Within r2SCAN, a helium interstitial (He_{i}) in titanium(IV) carbide (TiC) (Fm-3m, No. 225) (energetically most favorable site, He dislodges C and takes its place, 6 Ti and 4 C around He, host C moved off regular sites) (remark: rough, from a coarse k-mesh) is found to have a trace of the relaxation volume tensor of 10.1 Å^3.
Within r2SCAN+rVV10, Ge(100)-p(2×2) + 12.5 S/nm², adsorbed on the bare buckled-dimer surface (1.28 nm² supercell) (remark: a rebuilt layer, which a real surface needn't reach) is found to have a mean Bader charge of added S bonded to 2 Ge of -0.72 e and a mean S-Ge bond length for added sulfur bonded to 2 Ge of 2.245 Å.
Within LAK on r2SCAN geometries, Hf-doped α-Ga2O3 (R-3c) with 3.12% of the Ga sites substituted (1.3×10²¹ cm⁻³) (periodic charge-neutral doping, pristine r2SCAN lattice constants, SOC not included) (remark: not checked against measurements) is found to have an EF − EC (rigid-band approximation, undoped host at the same electron concentration) of 1.258 eV and a rigid-band density of states at the Fermi level of the undoped host at the same electron concentration of 2e+21 per eV per cm³.
Within rev-vdW-DF2, SiHF2* → SiF2* + H* on the Mo/Si-terminated (110) surface of tetragonal MoSi2 (remark: not checked against measurements) is found to have a reaction energy E_rxn, non-interacting separate adsorbates of 0.03 eV.